Calculated properties

r2SCAN+U gives VMnF4 (Cmmm) a V quadrupolar coupling constant CQ (absolute value) of 2.04 MHz and a highest ν_NQR(V) of 0.421 MHz. r2SCAN predicts that Zn2AuHf2 (P4/mbm) has a Zn quadrupolar coupling constant CQ (absolute value) of 6.66 MHz and a highest ν_NQR(Zn) of 1.88 MHz. r2SCAN gives Ba2Au3Sn4Ge (P-4m2) a Ge quadrupolar coupling constant CQ (absolute value) of 50.4 MHz and a highest ν_NQR(Ge) of 8.41 MHz. r2SCAN+rVV10 gives InCuKCl5 (C2/c) a Cu quadrupolar coupling constant CQ (absolute value) of 4.73 MHz, a highest ν_NQR(Cu) of 2.63 MHz, an EFG tensor eigenvalue Vzz for In of 3.63 ×10²¹ V/m², a ηQ(In) of 0.25, an In quadrupolar coupling constant CQ (absolute value) of 67.7 MHz and a highest ν_NQR(In) of 11.2 MHz. r2SCAN gives Pd5ScGe (P4/mmm) a Ge quadrupolar coupling constant CQ (absolute value) of 0.431 MHz and a highest ν_NQR(Ge) of 0.072 MHz. r2SCAN predicts that Pd3NiZr2HfAs4 (Pm) has a Ni quadrupolar coupling constant CQ (absolute value) of 9.14 MHz and a highest ν_NQR(Ni) of 4.63 MHz. r2SCAN gives Ta3V2Ge3 (P63/mcm) a V quadrupolar coupling constant CQ (absolute value) of 4.98 MHz, a highest ν_NQR(V) of 1.07 MHz, an EFG tensor eigenvalue Vzz for Ge of 9.35 ×10²¹ V/m², a ηQ(Ge) of 0.57, a Ge quadrupolar coupling constant CQ (absolute value) of 44.3 MHz and a highest ν_NQR(Ge) of 7.19 MHz. r2SCAN predicts that AlRuTi2 (P4/mmm) has a Ru quadrupolar coupling constant CQ (absolute value) of 16.6 MHz, a highest ν_NQR(Ru) of 4.98 MHz, an EFG tensor eigenvalue Vzz for Al of -0.18 ×10²¹ V/m², a ηQ(Al) of 0.00, an Al quadrupolar coupling constant CQ (absolute value) of 0.631 MHz and a highest ν_NQR(Al) of 0.189 MHz. r2SCAN gives Ru2OF5 (P3121) an O quadrupolar coupling constant CQ (absolute value) of 3.08 MHz and a highest ν_NQR(O) of 0.896 MHz. r2SCAN gives ZnMn2Ge (P4/mmm) a Zn quadrupolar coupling constant CQ (absolute value) of 13.6 MHz, a highest ν_NQR(Zn) of 4.08 MHz, an EFG tensor eigenvalue Vzz for Ge of -2.59 ×10²¹ V/m², a ηQ(Ge) of 0.00, a Ge quadrupolar coupling constant CQ (absolute value) of 12.3 MHz and a highest ν_NQR(Ge) of 2.04 MHz. r2SCAN gives FeMn3Ti2 (P63/mmc) a Mn quadrupolar coupling constant CQ (absolute value) of 16.9 MHz, a highest ν_NQR(Mn) of 4.85 MHz, an EFG tensor eigenvalue Vzz for Fe of -3.25 ×10²¹ V/m² and a ηQ(Fe) of 0.33. r2SCAN predicts that CrVB4 (I-4m2) has a Cr quadrupolar coupling constant CQ (absolute value) of 1.51 MHz and a highest ν_NQR(Cr) of 0.771 MHz.